DFT results

We ran SCAN+rVV10 on ZrHfBa₂F₁₂ [C222] (remark: doubtful) and found that its hole effective mass (harmonic mean over directions) is 1.854 m_0.
We ran GGA-PBEsol on ZrHfLiN₃ [C2/m] (remark: doubtful: it relaxed to a cell whose proportions differ from the given one's by over 8%) and found that its hole effective mass (harmonic mean over directions) is 0.755 m_0 and its excess enthalpy over a mechanical mixture of P-3m1 LiHf₂N₃ and P-3m1 LiZr₂N₃ is 0.557 meV atom⁻¹.
When PbGe₂Br₆ [C2/m] is calculated with HSE (remark: doubtful), the hole effective mass (harmonic mean over directions) is 1.044 m_0.
When BiSbSTe₂ [Cm] is calculated with LDA, the hole effective mass (harmonic mean over directions) is 0.298 m_0.
When AlAsS₄ [I-4] is calculated with r2SCAN+D3(BJ)-ATM (remark: doubtful), the hole effective mass (harmonic mean over directions) is 1.252 m_0.
When BaSrTlInI6 [R3] is calculated with r²SCAN, the hole effective mass (harmonic mean over directions) is 1.209 m_0, the GH is 3.21 GPa, the VRH Young's modulus is 8.96 GPa, the second-order elastic constant C11 is 19.03 GPa, the second-order elastic constant C12 is 14.01 GPa and the second-order elastic constant C13 is 12.27 GPa.
We ran LDA on LiRbTe [P4/nmm] and found that its hole effective mass (harmonic mean over directions) is 0.681 m_0.
When Ga₂Al₂BaO₇ [P6₃/m] is calculated with HISS (remark: doubtful), the hole effective mass (harmonic mean over directions) is 2.065 m_0.
We ran r2SCAN+rVV10 on Pb₂SrO₂BrCl [P-1] and found that its hole effective mass (harmonic mean over directions) is 2.716 m_0 and its excess enthalpy over a mechanical mixture of C2/m SrPb₂O₂Cl₂ and C2/m SrPb₂O₂Br₂ is 1.713 meV atom⁻¹.
We ran GGA-PBEsol on Pb₂SrTe₃ [Immm] and found that its hole effective mass (harmonic mean over directions) is 0.171 m_0, its GH is 22.39 GPa, its VRH Young's modulus is 56.92 GPa, its Poisson's ratio νH in the Hill approximation is 0.271, its longitudinal sound velocity vl (polycrystalline) is 3.169 km s⁻¹ and its vt (polycrystal) is 1.776 km s⁻¹.
When PbCs₂Cl₂Br₂ [I4/mmm] is calculated with r2SCAN+SOC, the hole effective mass (harmonic mean over directions) is 0.392 m_0.
When Ga₂InP₃ [C2/m] is calculated with GGA-PBEsol, the hole effective mass (harmonic mean over directions) is 0.202 m_0.
When WSSe [Pnnm] is calculated with rev-vdW-DF2, the hole effective mass (harmonic mean over directions) is 0.806 m_0.
We ran r2SCAN+rVV10 on a nanosheet of ZrHf₂S₄Se₂ [Cm] (1L nanosheet) and found that its hole effective mass (harmonic mean over directions) is 0.237 m_0.
We ran GGA-PBEsol on Ag₃CuAc₄O₄SeS₃ [Cm] and found that its hole effective mass (harmonic mean over directions) is 0.505 m_0 and its excess enthalpy over a mechanical mixture of I4mm Ac₄Cu₄O₄SeS₃ and I4mm Ac₄Ag₄O₄SeS₃ is 10.34 meV atom⁻¹.
When IrRhP4 [Pc] is calculated with v2-sregTM (remark: doubtful), the hole effective mass (harmonic mean over directions) is 0.337 m_0.